DFT results

- BiAg$_{3}$Se$_{4}$ (space group I$\bar{4}$2m), biaxially strained by -1.2% in the (001) plane: HSE06 hybrid DFT D(E) averaged from about 0.2 eV below to about 0.2 eV above E$_{F}$ 0.208 states/eV per atom
- SnCdS (space group P3m1), biaxially strained by +1.2% in the (0001) plane: PBEsol+D3(BJ) D(E) averaged from about 0.2 eV below to about 0.2 eV above E$_{F}$ 0.324 states/eV per atom, average electron speed at the Fermi level 6.965 10⁵ m/s
- Ga$_{2}$CuIr$_{2}$CrZr$_{2}$ (space group P$\bar{4}$m2): DFT (PBEsol) D(E) averaged from about 0.2 eV below to about 0.2 eV above E$_{F}$ 0.485 states/eV per atom, spin polarisation of the electronic states near the Fermi level -37.55 %, maximum site-projected spin moment 1.731 Bohr magnetons
- CoPt2PdSi4 (space group Pm): r2SCAN meta-GGA (remark: doubtful: the average over energy may be far from the value at the Fermi level itself, and can even change the other way) D(E) averaged from about 0.2 eV below to about 0.2 eV above E$_{F}$ 0.236 states/eV per atom
- MoCdN$_{2}$ (space group P6$_{3}$mc): revTPSS D(E) averaged from about 0.2 eV below to about 0.2 eV above E$_{F}$ 0.150 states/eV per atom
- ZrNb$_{2}$SeTe$_{5}$ (space group P3m1), biaxially strained by -2.4% in the (0001) plane: rev-vdW-DF2 D(E) averaged from about 0.2 eV below to about 0.2 eV above E$_{F}$ 0.690 states/eV per atom, ΔE vs. the undeformed cell 11.00 meV/atom, mean in-plane stress (negative in compression) -2.626 GPa
- ZrSn$_{2}$S$_{3}$Te$_{3}$ (space group P3m1), under uniaxial strain of +1.6% in the [11$\bar{2}$0] direction: HSE06 hybrid DFT D(E) averaged from about 0.2 eV below to about 0.2 eV above E$_{F}$ 0.133 states/eV per atom
- AgKCl$_{3}$ (space group R$\bar{3}$c), R$\bar{3}$c starting geometry: rSCAN D(E) averaged from about 0.2 eV below to about 0.2 eV above E$_{F}$ 0.269 states/eV per atom
- HgRh$_{3}$La$_{2}$ (space group R$\bar{3}$m): vdW-DF3-opt1 D(E) averaged from about 0.2 eV below to about 0.2 eV above E$_{F}$ 0.697 states/eV per atom
- Mn3Ni5 (space group Cmmm), -2% uniaxial strain along [010]: DFT (PBEsol) D(E) averaged from about 0.2 eV below to about 0.2 eV above E$_{F}$ 0.878 states/eV per atom, spin polarisation of the electronic states near the Fermi level 17.89 %, maximum site-projected spin moment 3.262 Bohr magnetons, ΔE vs. the undeformed cell 1.817 meV/atom, σ$_{uniaxial}$ (tensile > 0) -2.302 GPa
- UNi2Si2 (space group P4/nmm): PBEsol+SOC D(E) averaged from about 0.2 eV below to about 0.2 eV above E$_{F}$ 1.598 states/eV per atom, maximum site-projected spin moment 1.094 Bohr magnetons, largest absolute orbital contribution to an atom's magnetic moment 1.767 Bohr magnetons
- HgNb$_{3}$Ta$_{2}$ (space group Cmmm): HSE06 hybrid DFT D(E) averaged from about 0.2 eV below to about 0.2 eV above E$_{F}$ 0.798 states/eV per atom, Voigt–Reuss–Hill shear modulus 51.67 GPa, VRH-averaged elastic modulus E 141.3 GPa, VRH Poisson's ratio 0.367, longitudinal wave velocity of the polycrystalline aggregate 4.381 km s⁻¹, isotropic aggregate V$_{S}$ 2.006 km s⁻¹
- Rh$_{3}$Pu (space group Pm$\bar{3}$m): r2SCAN meta-GGA D(E) averaged from about 0.2 eV below to about 0.2 eV above E$_{F}$ 2.516 states/eV per atom, average electron speed at the Fermi level 1.727 10⁵ m/s
- Al$_{4}$Pd$_{5}$Mg (space group P4/mmm), (100) biaxial strain, ε$_{∥}$ = -3%, ε$_{⊥}$ = 0: OFR2 D(E) averaged from about 0.2 eV below to about 0.2 eV above E$_{F}$ 0.326 states/eV per atom, mean in-plane stress (negative in compression) -11.09 GPa
- NbCs$_{2}$Br$_{4}$I$_{2}$ (space group I4/mmm): SOGGA D(E) averaged from about 0.2 eV below to about 0.2 eV above E$_{F}$ 1.020 states/eV per atom
- Bi$_{2}$ZrNb$_{3}$P$_{2}$ (space group P3m1): DFT (PBEsol) D(E) averaged from about 0.2 eV below to about 0.2 eV above E$_{F}$ 0.563 states/eV per atom, Voigt–Reuss–Hill shear modulus 58.12 GPa, VRH-averaged elastic modulus E 152.1 GPa, elastic stiffness coefficient c$_{11}$ 187.2 GPa, elastic stiffness coefficient c$_{12}$ 90.49 GPa, elastic stiffness coefficient c$_{13}$ 115.2 GPa